We ran PET-OMat-S (machine-learned potential) on tetragonal ZrRh6Ga [P4/mmm] and found that its lowest optical phonon at the zone centre (negative if imaginary) is 102.3 cm⁻¹. When tetragonal Li8Hg [I4/mmm] is calculated with PET-OMat-S (machine-learned potential), the lowest optical phonon at the zone centre (negative if imaginary) is 106.6 cm⁻¹. When tetragonal Sr2SiO4 [I4/mmm] is calculated with vdW-DF-C09, the lowest optical phonon at the zone centre (negative if imaginary) is 152.2 cm⁻¹. When rhombohedral V9Re4 [R-3m] is calculated with PBEsol, the lowest optical phonon at the zone centre (negative if imaginary) is 71.76 cm⁻¹. When Cd3Mg2Se4Te [Imm2] is calculated with SevenNet-l3i5+D3(BJ) (machine-learned potential), the lowest optical phonon at the zone centre (negative if imaginary) is 27.11 cm⁻¹. When CuS2F [C2221] is calculated with SevenNet-0 (machine-learned potential), the lowest optical phonon at the zone centre (negative if imaginary) is -52.68 cm⁻¹. We ran MACE-MPA-0 (machine-learned potential) on triclinic LuSc5Se4Te4 [P-1] and found that its lowest optical phonon at the zone centre (negative if imaginary) is 45.18 cm⁻¹. We ran PET-OMat-S (machine-learned potential) on TiWV2C4 [C2/m] and found that its lowest optical phonon at the zone centre (negative if imaginary) is 92.95 cm⁻¹. We ran PET-OMat-S (machine-learned potential) on MnCoC2 [Pm] and found that its lowest optical phonon at the zone centre (negative if imaginary) is 168.4 cm⁻¹. We ran PET-OMat-S (machine-learned potential) on orthorhombic ordered Mg0.25Cd0.75NbBi [Amm2] and found that its lowest optical phonon at the zone centre (negative if imaginary) is 36.80 cm⁻¹. We ran MACE-MPA-0 (machine-learned potential) on Cd2SnMg2Se5 [I4mm] and found that its lowest optical phonon at the zone centre (negative if imaginary) is 31.59 cm⁻¹. When CsLi3S2 [P-4m2] is calculated with PBEsol, the lowest optical phonon at the zone centre (negative if imaginary) is -177.5 cm⁻¹. When hexagonal ordered Si0.5Ge0.5 [P-6m2] (under biaxial strain of +1.5% in the (10-10) plane, other dimensions fixed) is calculated with PET-MAD-S 1.6 (machine-learned potential), the lowest optical phonon at the zone centre (negative if imaginary) is 66.25 cm⁻¹. We ran MACE-MPA-0 (machine-learned potential) on tetragonal Hf8Si [I4/mmm] and found that its lowest optical phonon at the zone centre (negative if imaginary) is 54.15 cm⁻¹. We ran MACE-MPA-0 (machine-learned potential) on In5GaN3As3 [P3m1] and found that its lowest optical phonon at the zone centre (negative if imaginary) is -173.1 cm⁻¹. We ran PBEsol on monoclinic H8NC3Cl [P21/c] (uniaxially strained by +2.4% along [010], zero transverse strain) and found that its lowest optical phonon at the zone centre (negative if imaginary) is 31.70 cm⁻¹, its mean electronic relative permittivity is 2.531 and its long-wavelength refractive index (mean over directions) is 1.591.